Simulation summary

Formula & Symmetry & Functional & Result \\
\hline
NiCrTi2 & #225 & r²SCAN & enthalpy of formation -0.1 eV/atom \\
Cu2Mg2CaGe2 & #166 & r²SCAN & density of states at the Fermi energy 0.21 per eV per atom \\